{"formula": "methylated amorphous SiO2 with 2.8 Si-CH3/nm² and 1.4 OH/nm² (model of SiOCH)", "case": "reaction Ru(PhEt)(Et-chd) → Ru(PhEt)* + Et-chd (Ru(PhEt)(Et-chd) = (1-ethyl-1,4-cyclohexadiene)(ethylbenzene)ruthenium), 1.45 nm² cell", "xc": "ωB97M-V//r2SCAN+rVV10", "remark": "r2SCAN+rVV10 missed its lab check on barriers; a lower path may exist; from a constrained structure, not a true saddle; one patch of a glass that a learned potential made; the slab may have a lower form", "ETS − EIS, with the adsorbed state as initial state (IS) [eV]": 1.77, "ETS − E(separated reactants) [eV]": 0.74}
{"formula": "amorphous indium-gallium oxide (1:1 In:Ga)", "case": "O atom (bonded to 2 In and 1 Ga; to 3 In and 1 Ga without the defect; 3.13 Å from the defect) at an O vacancy (charge 0; the missing O was bonded to 1 In and 2 Ga; nearest metals Ga at 1.4 Å, Ga at 1.6 Å, In at 2.6 Å, In at 3.8 Å and In at 3.9 Å)", "xc": "r2SCAN", "remark": "such values missed their lab check; a learned potential made the glass", "oxygen-17 quadrupolar coupling C_Q [MHz]": -2.67, "asymmetry parameter η of the electric field gradient tensor": 0.82}
{"formula": "atomic F adsorbed on diamond(111), with one H on each top C atom", "case": "coverage 1.14 per nm², reacted: HF (with H from the surface, unbound)", "xc": "RPBE-D3//r2SCAN+rVV10", "remark": "not checked against measurements; other products may be lower", "energy change on reactive adsorption of the gas-phase molecule (negative if exothermic) [eV]": -2.09}
{"formula": "a-InGaZnO4 model prepared by cooling at 3 K/ps", "case": "metal atom (of those within 4 Å) whose 1s level changes most at an O vacancy (charge +2)", "xc": "LAK ΔSCF on r2SCAN geometries", "remark": "not checked against measurements; a learned potential made the glass; without the cell's charged background, about 0.2 eV higher per unit of positive charge; some sites aren't minima in HSE06; some sites include a lasting rearrangement of the glass", "ΔEB(Ga 2p) relative to the Ga average in the defect-free film (mean of 6 sites where the atom is Ga) [eV]": 0.40, "lowest Ga 2p chemical shift from the mean gallium binding energy in the defect-free film (6 sites where the atom is gallium) [eV]": -0.44, "shift in Ga 2p core-electron binding energy (ΔCEBE) from the Ga average of the film without defects, maximum of 6 gallium sites [eV]": 0.91}
{"formula": "2H-AlN", "case": "defect pair of C incorporated on the N sublattice and Ge incorporated on the Al sublattice (C_{N}–Ge_{Al}), in its lowest form at each charge", "xc": "DD-r2SCAN", "remark": "not checked against measurements", "P_min (q = +1, EF at VBM), lowest principal value of the elastic dipole tensor Pij (P > 0 for expansion) [eV]": 2.9, "intermediate principal value of the elastic dipole tensor (positive = expansive) for charge state +1, Fermi level at the VBM [eV]": 4.0, "highest principal component of the elastic dipole tensor, P_max (charge state +1, Fermi level at the valence band maximum, positive for expansion of the host) [eV]": 9.6}
{"formula": "single Ir adatom at a B-type step on Ir(111) with 50% Sb in the edge row, at every other site", "xc": "r2SCAN+rVV10", "remark": "this method missed its lab check on metal adatoms; the adatom is metastable, as it's lower once it enters or rearranges the surface; the added element's arrangement is assumed", "energy change on adsorbing a free atom at the step's foot (negative if bound) [eV]": -6.234}
{"formula": "CuAl2", "sg": "#140", "case": "Si incorporated on the Al sublattice (Si_{Al})", "xc": "LAK + defect scattering theory", "remark": "not checked against measurements", "Δρ0,avg/c in the dilute limit [μΩ cm per at.%]": 1.86}
{"formula": "interstitial H in a stack of monoclinic HfO2(010) between Mo(110) electrodes", "case": "1.2 Å from the electrode's outer plane at interface 1, 9.4×10¹³ per cm²", "xc": "LAK", "remark": "one site in one model; only its sign was checked against measurements", "ΔSBH for electrons (positive = increase in effective work function) [eV]": 0.00}
{"formula": "a-In–Ga–Zn–O with cation ratio In:Ga:Zn = 4:2:3", "case": "O atom (bonded to 1 In, 1 Ga and 1 Zn; 3.31 Å from the defect) at an O vacancy holding one H (charge +1; as H on metal; the missing O was bonded to 2 In and 1 Ga; nearest metals Ga at 1.7 Å, In at 2.2 Å, In at 2.3 Å, Zn at 2.7 Å and Zn at 3.5 Å)", "xc": "r2SCAN", "remark": "not checked against measurements; a learned potential made the glass; without the cell's charged background, about 0.2 eV higher per unit of positive charge; with the core hole its sign may differ", "O 1s binding energy shift without final-state effects, relative to the O average in the defect-free film [eV]": 0.16, "initial-state chemical shift of the O 1s XPS binding energy from the same atom's defect-free value [eV]": 0.01}
{"formula": "Al_Hf in an amorphous-HfO2 stack with TaN(001) electrodes on both sides", "case": "8.9 Å from the electrode's outer plane at interface 2, in the amorphous HfO2, at a site bonded to 6 O, 8.0×10¹³ per cm²", "xc": "HSE06", "remark": "one site in one model; the defect moves or rebonds away from this site; includes a wider rearrangement of the stack; far spins add noise; a hybrid's energy for a metal is a doubtful reference; not checked against measurements", "E_f at the electrode Fermi level, relative to fcc Al and hcp Hf [eV]": 0.88}
{"formula": "amorphous WO3 with 4.1 OH/nm² (model of the native oxide on W)", "case": "full inhibitor layer of pyridine (bound by pyridine + H* → C5H6N*), 1.46 nm² cell, 1.4 molecules per nm²", "xc": "r2SCAN+rVV10", "remark": "this method missed its lab check on layers' densities and losses; one more molecule would fit; one patch of a glass that a learned potential made; this layer may not form", "mean ΔE_rxn per molecule [eV]": -1.22, "ΔEr of re-attaching the weakest-held molecule [eV]": -1.07}
{"formula": "2H-stacked MoS2 (P63/mmc) in which arsenic substitutes for 2.08% of the sulfur atoms (impurity density 7.7×10²⁰ cm⁻³)", "case": "bulk layered crystal, periodic array of neutral dopants, at the undoped r2SCAN+rVV10 lattice, no spin-orbit coupling", "xc": "LAK on r2SCAN+rVV10 geometries", "remark": "not checked against measurements", "number of free holes per dopant atom": 1}
{"formula": "SrPd2As2", "sg": "#139", "case": "r2SCAN structure", "xc": "r2SCAN + SOC + Boltzmann transport with a constant mean free path", "remark": "the same calculation in r2SCAN missed its lab check", "nH(295 K) from the magnitude of the mean Hall coefficient [×10²² cm⁻³]": 19.2, "carrier Hall mobility normalised to a mean free path of 1 nm at 295 K [cm² V⁻¹ s⁻¹]": 0.218}
{"formula": "H-covered NiSi(111) surface with Ni/Si termination (atomic H adlayer)", "case": "1.16 nm² cell", "xc": "RPBE//rev-vdW-DF2", "remark": "not checked against measurements", "E_f per adsorbate at 18.1 nm⁻² (average, referenced to H2(g)) [eV]": 0.09}
{"formula": "ZnS", "sg": "#216", "case": "perfect dislocation with an angle of 60° between Burgers vector and line direction, Burgers vector 1/2⟨110⟩, line along ⟨110⟩, glide plane (111), core structure: glide set, with a 5/7 ring and a single period, dipole array with cores 19 Å apart", "xc": "dielectric-dependent r2SCAN hybrid on r2SCAN geometries", "remark": "the same calculation in r2SCAN missed its lab check; depends a little on where the elastic correction puts the line; the structures' cores lie at unlike spacings", "average excess core energy per unit length of the S and Zn cores over the most stable r2SCAN structure [eV/Å]": 0.110}
{"formula": "the reaction CH2CCH* → CHCCH* + H* on Si-terminated CoSi2(111)", "xc": "harmonic transition-state theory on optB88-vdW//rev-vdW-DF2", "remark": "the same calculation in rev-vdW-DF2 missed its lab check on barriers", "log10 k_fwd (s⁻¹) at 200 °C": -0.7, "log10 k_fwd (s⁻¹) at 300 °C": 1.8, "log10 k_fwd (s⁻¹) at 400 °C": 3.5, "log10 kb (s⁻¹ per site, unit coverages) at 300 °C": 4.2}
{"formula": "clean (110) facet of Mo", "case": "reaction [O]* + Mo(NMe2)4 → NMe2* + [O]Mo(NMe2)3 (Mo(NMe2)4 = tetrakis(dimethylamido)molybdenum) at a full inhibitor layer of acetic acid (bound by AcOH → C2H3O* + O* + ½ H2; 3.9 per nm²), 1.54 nm² cell", "xc": "r2SCAN+rVV10", "remark": "not checked against measurements; from a constrained structure, not a true saddle; the adsorbed precursor is ionized, so this holds only at about one per cell; the true top may be higher", "ETS − EIS, with the adsorbed state as initial state (IS) [eV]": 1.77}
{"formula": "Na and Ga co-doped wurtzite ZnO (16.7% and 16.7% of cation sites, respectively)", "case": "stress-free, one quasi-random Zn32Na8Ga8O48 cell", "xc": "r2SCAN+rVV10", "average volume per cation [Å3]": 24.23, "lattice constant ratio (c/a)": 1.595, "ū (cell-averaged internal parameter)": 0.3820}
{"formula": "a-In–Ga–Zn–O with cation ratio In:Ga:Zn = 2:1:2", "case": "O atom (bonded to 2 In, 1 Ga and 1 Zn at 1.90 to 2.26 Å), defect-free, quenched sample 4", "xc": "r2SCAN", "remark": "such values missed their lab check; a learned potential made the glass", "oxygen-17 quadrupolar coupling C_Q [MHz]": 0.88, "asymmetry parameter η of the electric field gradient tensor": 0.82}
{"formula": "N vacancy near the interface of Si3N4 on polar GaN surfaces", "case": "5.3 Å into the amorphous Si3N4 from interface 2, the N face, (000-1), of GaN against Si3N4, at a site bonded to 3 Si, Fermi level at the VBM of GaN, against N2 molecules", "xc": "HSE06", "remark": "one site in one model; includes a wider rearrangement of the stack; not converged with the cell's size; not checked against measurements", "formation energy (q = +3) [eV]": -2.37}
{"formula": "gaseous SiCl2(NEt2)", "case": "name: dichloro(diethylamido)silicon", "xc": "B2GP-PLYP-D3(BJ)//ωB97X-D3(BJ)", "remark": "not checked against measurements", "vertical ionization potential [eV]": 7.52, "IP_ad [eV]": 6.45, "vertical electron affinity [eV]": 1.05, "electron affinity (adiabatic) [eV]": 2.20, "vertical photodetachment energy of the anion [eV]": 3.18}
{"formula": "F adsorbed on clean W(110), coverage 28.3 nm⁻²", "case": "removal of one surface atom as WF6(g), 0.85 nm² cell", "xc": "r2SCAN+rVV10", "remark": "not checked against measurements; a rebuilt layer, which a real surface needn't reach; an upper bound", "minimum removal energy over the sites sampled, any ligands coming from the surface [eV]": 0.48}
{"formula": "a-SiOCN containing 11 at.% H (Si40O40N18C10H14 cell)", "case": "reaction Si-N + HCl → Si-Cl + H-N of one molecule with one Si-N bond, mean over 3 typical bonds", "xc": "r2SCAN on r2SCAN+rVV10 geometries", "remark": "barely checked against measurements; the glass is a bond-switching model; probably about 0.2 eV too low, to judge by coupled cluster on molecules; many such bonds gave no path; at some sites the attacked bond doesn't fully break", "ΔE‡ (relative to the separated gas molecule and glass) [eV]": 1.74, "barrier height from the molecule's lowest-energy configuration adjacent to the bond [eV]": 1.46}
{"formula": "gas-phase dissociative electron attachment e⁻ + 1,3-C4F6 → CF2CFCFCF + F⁻", "case": "parent molecule: hexafluoro-1,3-butadiene", "xc": "PBE0-D3(BJ)//ωB97X-D3(BJ)", "remark": "not checked against measurements", "thermodynamic threshold (T = 0 K) [eV]": 2.18}
{"formula": "*CH3OH → *CH3 + *OH on the Si-terminated (112) facet of tetragonal-phase WSi2", "xc": "harmonic transition-state theory on rev-vdW-DF2", "remark": "this method missed its lab check on barriers; a structure isn't fully relaxed", "log10 k_fwd (s⁻¹) at 200 °C": 5.9, "log10 k_fwd (s⁻¹) at 300 °C": 7.3, "log10 k_fwd (s⁻¹) at 400 °C": 8.3, "log10 kb (s⁻¹ per site, unit coverages) at 300 °C": -13.4, "reactive sticking coefficient at 300 °C (log10)": -3.1}
{"formula": "B-Ta2O5", "case": "S incorporated on the O sublattice (S_{O}), on the 4e site with 2 Ta neighbours at a mean 1.91 Å", "xc": "HSE06", "remark": "a further charge may be stable", "most positive stable charge state [e]": 6, "lowest stable charge state [e]": -1}
{"formula": "single gas-phase pair of neutral Cl and Cr atoms", "case": "lowest electronic state found, relative to the separate atoms", "xc": "scalar-relativistic Hartree-Fock", "remark": "not checked against measurements", "pair interaction energy at an interatomic distance of 1.8 Å [eV]": -0.140, "pair interaction energy at an interatomic distance of 2 Å [eV]": -2.166}
{"formula": "a-In–Ga–Zn–O with cation ratio In:Ga:Zn = 2:2:1", "case": "O atom (bonded to 2 In, 1 Ga and 1 Zn; 3.09 Å from the defect) at interstitial H (charge +1; as a hydroxyl; nearest metals In at 2.3 Å, In at 2.6 Å, In at 2.7 Å, In at 2.7 Å and Ga at 3.0 Å)", "xc": "r2SCAN", "remark": "such values missed their lab check; a learned potential made the glass; includes a lasting rearrangement of the glass", "oxygen-17 quadrupolar coupling C_Q [MHz]": 1.49, "asymmetry parameter η of the electric field gradient tensor": 0.56}
{"formula": "fragmentation of surface-bound Mo(N(CH3)2)(NH) into Mo(NH) and N(CH3)2 adsorbates on Mo/N-terminated beta-Mo2N(001)", "xc": "optB88-vdW//rev-vdW-DF2", "remark": "this method puts whole depositions too far uphill; the program warned about an electronic state", "reaction energy for separately adsorbed reactants and products [eV]": 1.15}
{"formula": "single gas-phase pair of neutral As and I atoms", "case": "lowest electronic state found, relative to the separate atoms", "xc": "scalar-relativistic ωB97M-V", "remark": "not checked against measurements", "pair interaction energy at an interatomic distance of 0.3 Å [eV]": 10341.6, "pair interaction energy at an interatomic distance of 0.35 Å [eV]": 7018.0, "pair interaction energy at an interatomic distance of 0.4 Å [eV]": 4928.7, "pair interaction energy at an interatomic distance of 0.45 Å [eV]": 3468.7, "pair interaction energy at an interatomic distance of 0.5 Å [eV]": 2512.2, "pair interaction energy at an interatomic distance of 0.6 Å [eV]": 1424.5}
{"formula": "HfO2", "sg": "Pca21", "case": "vacancy of O, charge +1, spin 1/2, on the O site with 3 Hf at a mean 2.10 Å, about C1 symmetry", "xc": "HSE06", "remark": "the electron may be partly the host's own", "integrated spin density summed over all Hf sites [electrons]": 0.62, "integrated spin density summed over all O sites [electrons]": 0.38}
{"formula": "adsorbed HF on an unsupported MoSe2 monolayer", "case": "coverage 0.66 per nm², intact", "xc": "r2SCAN+rVV10", "Bader charge on the adsorbate (net, positive for electron loss) [e]": -0.04, "VL shift upon adsorption [eV]": 0.35}